Simulation summary

LAK predicts that FeCoB (Amm2) (+3% uniaxial deformation along [100]) (remark: doubtful) has a strain energy of 7.517 meV/atom and a σ (uniaxial, tension positive) of 8.652 GPa.
Tersoff (force field) predicts that SiGe (R-3m) ((0001) in-plane biaxial strain of +1%, no out-of-plane cell relaxation) has a strain energy of 2.833 meV/atom and an average in-plane stress (tensile positive) of 2.088 GPa.
rigid-ion Morse (force field) predicts that α-lithium aluminum oxide ((0001) plane strained biaxially by -1%) has a strain energy of 2.663 meV/atom and an average in-plane stress (tensile positive) of -5.464 GPa.
PET-OMAD-S (machine-learned potential) gives cubic zinc telluride ((001) plane strained biaxially by +1.6%) a strain energy of 2.715 meV/atom and an average in-plane stress (tensile positive) of 0.960 GPa.
PBE gives WZ aluminum arsenide (+1.5% strain along [1-100], no Poisson relaxation) a strain energy of 1.979 meV/atom and a σ (uniaxial, tension positive) of 1.803 GPa.
PET-OMat-S (machine-learned potential) gives Mn2PdZn (P4/mmm) ((001) plane strained biaxially by +1.2%) (remark: not the ground state) a strain energy of 1.331 meV/atom and an average in-plane stress (tensile positive) of 1.226 GPa.
PET-OMAD-S (machine-learned potential) gives Ge3Si (P3m1) (+2.4% strain along [1-100], no Poisson relaxation) a strain energy of 5.143 meV/atom and a σ (uniaxial, tension positive) of 3.033 GPa.
PBEsol gives tungsten trisulfide (Pm-3m) ((111) in-plane biaxial strain of +2.4%, no out-of-plane cell relaxation) a strain energy of 18.35 meV/atom and an average in-plane stress (tensile positive) of 4.790 GPa.
GFN1-xTB (tight binding) predicts that Al3InP4 (P-43m) (-1% uniaxial deformation along [001]) has a strain energy of 0.388 meV/atom and a σ (uniaxial, tension positive) of -0.551 GPa.
GFN1-xTB (tight binding) predicts that ZrTi5N6 (C2/m) (+0.5% uniaxial strain along [100]) has a strain energy of 0.289 meV/atom and a σ (uniaxial, tension positive) of 1.411 GPa.
PET-MAD-S 1.6 (machine-learned potential) predicts that beta-Ge3N4 (P63/m) (+1% uniaxial strain along [0001]) has a strain energy of 1.252 meV/atom and a σ (uniaxial, tension positive) of 3.357 GPa.
revPBE predicts that rhombohedral BTO ((0001) plane strained biaxially by +1%) has a strain energy of 1.832 meV/atom and an average in-plane stress (tensile positive) of 2.280 GPa.
CHGNet 0.3.0 (machine-learned potential) predicts that AlGaB4N6 (Pm) ((001) plane strained biaxially by -1%) has a strain energy of 2.328 meV/atom and an average in-plane stress (tensile positive) of -5.236 GPa.
LDA predicts that Ge3Si5 (P3m1) ((0001) plane strained biaxially by -2%) has a strain energy of 11.73 meV/atom and an average in-plane stress (tensile positive) of -4.779 GPa.
MACE-MPA-0 (machine-learned potential) gives MnZnAl4Te8 (C2) (+1% biaxial strain in the (001) plane) a strain energy of 1.074 meV/atom and an average in-plane stress (tensile positive) of 0.530 GPa.
PBEsol predicts that CuAu-ordered InGaSb2 (P-4m2) (+1.2% uniaxial deformation along [100]) has a strain energy of 0.745 meV/atom and a σ (uniaxial, tension positive) of 0.708 GPa.